Calculated properties

Crystal  Space group  Case  Theory  Remark  Theoretical lowest direct bandgap [eV]
ordered Ge<sub>0.5</sub>Si<sub>0.5</sub>O<sub>2</sub>  Cmmm, orthorhombic  +1.6% biaxial (001) strain at constant perpendicular cell length  WC  -  2.330
Sn<sub>3</sub>PtS<sub>6</sub>Se<sub>2</sub>  Cm, monoclinic  at 2 GPa  HSE06@PBE  -  1.467
TiSn<sub>2</sub>PtSe<sub>8</sub>  C2/m, monoclinic  -  HSE06  -  0.594
ordered Cs<sub>0.25</sub>K<sub>0.75</sub>Cl  Pm-3m, cubic  -1.6% isotropic strain within the (001) plane  PBE  -  4.605
Ge2PbSiN4  I-4  -  r2SCAN  doubtful: the gap is so narrow that the bands may be crossed or inverted  0.750
Sc<sub>2</sub>GaAlO<sub>6</sub>  P-6m2, hexagonal  at 16 GPa  HSE06  -  5.944
Ag<sub>6</sub>GeMoS<sub>8</sub>  Pm, monoclinic  -  r²SCAN+rVV10  -  1.015
ZrCoBi  F-43m, cubic  -  HSE03  -  2.200